First-principles data

Sn on Si's site next to a vacancy of O in alpha-quartz SiO2 [P3221] (net spin 0 μB at charge +2 and 1 μB at charge +1) was studied in r2SCAN meta-GGA (remark: it has rearranged away from the named sites; one charge is never the lowest (negative U); an unsure charge correction; one vibration describes it poorly; such values missed their lab check), where its Huang–Rhys factor in charge state +2, starting from the geometry of charge state +1 equals 73, its effective harmonic phonon energy of the q = +2 potential energy curve in the +2/+1 configuration coordinate diagram equals 20 meV, its Huang–Rhys factor in charge state +1, starting from the geometry of charge state +2 equals 120 and its effective harmonic phonon energy of the q = +1 potential energy curve in the +2/+1 configuration coordinate diagram equals 22 meV.
A silver interstitial in 4H-SiC (N↑ − N↓ equivalent to 0 μB at q = +1 and 1 μB at q = 0) was studied in HSE06 hybrid DFT (remark: one charge is never the lowest (negative U); one vibration describes it poorly; from an extrapolated curve; such values missed their lab check), where its Huang–Rhys factor in charge state 0, starting from the geometry of charge state +1 equals 60.
Within DD-r²SCAN, a carbon interstitial in beta-Ga2O3 (net magnetization 1 μB (q = +3), 0 μB (q = +2), metastable geometry for q = +2) (remark: one charge is never the lowest (negative U); a lower electronic state was found; one vibration describes it poorly; such values missed their lab check) is found to have a Huang–Rhys factor in charge state +3, starting from the geometry of charge state +2 of 68, an effective harmonic phonon energy of the q = +3 potential energy curve in the +3/+2 configuration coordinate diagram of 32 meV, a Huang–Rhys factor in charge state +2, starting from the geometry of charge state +3 of 55 and an effective harmonic phonon energy of the q = +2 potential energy curve in the +3/+2 configuration coordinate diagram of 39 meV.
Na on Hf's site in monoclinic HfO2 [P21/c] (net spin 0 μB at charge -1 and 1 μB at charge -2) was studied in HISS (remark: one charge is never the lowest (negative U); one vibration describes it poorly; from an extrapolated curve; such values missed their lab check), where its Huang–Rhys factor in charge state -1, starting from the geometry of charge state -2 equals 51.
The complex formed by substitutional nitrogen on the oxygen site and an oxygen vacancy defect in InGaZnO4 [P2/m] (ordered cation sublattice, sites O(2 Ga + 2 Zn, d̄ = 2.03 Å) and O(3 In + 1 Zn, d̄ = 2.12 Å), M = 0 μB at q = +3 and 1 μB at q = +2) was studied in HSE06 hybrid DFT (remark: one charge is never the lowest (negative U); a lower electronic state was found; the pair isn't bound at some charges; an unsure charge correction; one vibration describes it poorly; from an extrapolated curve; such values missed their lab check), where its Huang–Rhys factor in charge state +2, starting from the geometry of charge state +3 equals 140.
Within HISS, a ruthenium interstitial in corundum (Al2O3) (N↑ − N↓ equivalent to 2 μB at q = 0 and 1 μB at q = -1) (remark: the spin is unsure; a lower electronic state was found; one charge is never the lowest (negative U); one vibration describes it poorly; from an extrapolated curve; such values missed their lab check) is found to have a Huang–Rhys factor in charge state -1, starting from the geometry of charge state 0 of 110.
Substitutional germanium on the nitrogen site in alpha-GaN (N↑ − N↓ equivalent to 2 μB at q = +3 and 3 μB at q = +2) was studied in HISS (remark: one charge is never the lowest (negative U); the same atoms are lower as another defect; the spin is unsure; a lower electronic state was found; one vibration describes it poorly; such values missed their lab check), where its Huang–Rhys factor in charge state +3, starting from the geometry of charge state +2 equals 28, its effective harmonic phonon energy of the q = +3 potential energy curve in the +3/+2 configuration coordinate diagram equals 34 meV, its Huang–Rhys factor in charge state +2, starting from the geometry of charge state +3 equals 81, its effective harmonic phonon energy of the q = +2 potential energy curve in the +3/+2 configuration coordinate diagram equals 32 meV and its emission FWHM at 0 K for electron capture in charge state +3 equals 0.38 eV.
Within HISS, substitutional antimony on the silicon site in beta-Si3N4 (N↑ − N↓ equivalent to 1 μB at q = -2 and 0 μB at q = -3) (remark: it has rearranged away from the named sites; one vibration describes it poorly; such values missed their lab check) is found to have a Huang–Rhys factor in charge state -2, starting from the geometry of charge state -3 of 36, an effective harmonic phonon energy of the q = -2 potential energy curve in the -2/-3 configuration coordinate diagram of 41 meV, a Huang–Rhys factor in charge state -3, starting from the geometry of charge state -2 of 22, an effective harmonic phonon energy of the q = -3 potential energy curve in the -2/-3 configuration coordinate diagram of 48 meV and a PL FWHM (0 K, hole capture, initial charge -3) of 0.47 eV.